Calculated properties

r2SCAN+rVV10 run on orthorhombic BiLa₄Se₃ in #47 finished: interband ε2 (3 eV) = 5.3, interband ε2 (5 eV) = 8.4
r2SCAN+rVV10 run on La6Ge2AsS3 in C2/m finished: interband ε2 (0.5 eV) = 2.3, interband ε2 (0.75 eV) = 5.4, interband ε2 (1 eV) = 9.0, interband ε2 (1.25 eV) = 9.9, interband ε2 (1.5 eV) = 9.4, interband ε2 (2 eV) = 6.5
DFT (r2SCAN) run on orthorhombic Ga₄CuCoSc₂ in #38 finished: interband ε2 (3 eV) = 15, interband ε2 (5 eV) = 11
DFT (r2SCAN) run on rhombohedral ZnAu₄Mg₂Sc in #166 finished: interband ε2 (0.5 eV) = 87, interband ε2 (0.75 eV) = 66, interband ε2 (1 eV) = 49, interband ε2 (1.25 eV) = 32, interband ε2 (1.5 eV) = 21, interband ε2 (2 eV) = 14
DFT (r2SCAN) run on V2CrRu in P4/mmm finished: interband ε2 (0.5 eV) = 63, interband ε2 (0.75 eV) = 32, interband ε2 (1 eV) = 26, interband ε2 (1.25 eV) = 30, interband ε2 (1.5 eV) = 30, interband ε2 (2 eV) = 39
DFT (r2SCAN) run on Sc3Rh2Ge4 in C2/m finished: interband ε2 (3 eV) = 13, interband ε2 (5 eV) = 10
DFT (r2SCAN) run on Ag3Zn2Ga3 in P-1 finished: interband ε2 (0.5 eV) = 85, interband ε2 (0.75 eV) = 53, interband ε2 (1 eV) = 37, interband ε2 (1.25 eV) = 32, interband ε2 (1.5 eV) = 29, interband ε2 (2 eV) = 20
DFT (r2SCAN) run on tetragonal PdRhYGe₂ in #129 finished: interband ε2 (0.5 eV) = 38, interband ε2 (0.75 eV) = 42, interband ε2 (1 eV) = 35, interband ε2 (1.25 eV) = 27, interband ε2 (1.5 eV) = 24, interband ε2 (2 eV) = 14
DFT (r2SCAN) run on LaPdZn2Ga in Imm2 finished: interband ε2 (0.5 eV) = 81, interband ε2 (0.75 eV) = 59, interband ε2 (1 eV) = 43, interband ε2 (1.25 eV) = 34, interband ε2 (1.5 eV) = 21, interband ε2 (2 eV) = 12
r2SCAN+rVV10 run on orthorhombic tin ditelluride (SnTe₂) in #61 finished: interband ε2 (0.5 eV) = 7.0, interband ε2 (0.75 eV) = 11, interband ε2 (1 eV) = 15, interband ε2 (1.25 eV) = 12, interband ε2 (1.5 eV) = 13, interband ε2 (2 eV) = 13
DFT (r2SCAN) run on cubic Al₁₂TaMg₁₆ in #217 finished: interband ε2 (3 eV) = 11, interband ε2 (5 eV) = 2.1
DFT (r2SCAN) run on rhombohedral Ga₃Y in #166 finished: interband ε2 (3 eV) = 15, interband ε2 (5 eV) = 7.9
DFT (r2SCAN) run on tetragonal CoMoVTi in #99 finished: interband ε2 (3 eV) = 25, interband ε2 (5 eV) = 13
DFT (r2SCAN) run on monoclinic Ga₇Au₄Y₃ in #12 finished: interband ε2 (3 eV) = 12, interband ε2 (5 eV) = 7.7
DFT (r2SCAN) run on rhombohedral Sc₈CO₃N₄ in #166 finished: interband ε2 (3 eV) = 3.6, interband ε2 (5 eV) = 4.6
DFT (r2SCAN) run on monoclinic VZr₂N₂ in #12 finished: interband ε2 (3 eV) = 14, interband ε2 (5 eV) = 6.7